r2SCAN+D3(BJ)-ATM predicts that Bi substituting for Hf (site 1 of 2) in TiHf2TaSe8 [P2/m] (1 in 4) (remark: doubtful: it includes the strain energy of another functional's geometry) has a substitutional energy of 4.8 eV.
LDA gives the Cd(Zn) defect (14-fold site) in monoclinic Cu₄Zn₈Sn [C2/m] (substitution level 1/16) (remark: doubtful: it includes the strain energy of another functional's geometry) a substitutional energy of 0.3 eV.
HSE06 gives Rh substituting for Ni in Rb3NiO2 [P42/mnm] (1 in 4) (remark: doubtful: two programs disagree under PBEsol) a substitutional energy of 0.7 eV.
r2SCAN+D3(BJ) gives the P(Te) defect (site 2 of 3) in monoclinic Sb₄Te₃ [C2/m] (substitution level 1/18) a substitutional energy of 0.8 eV.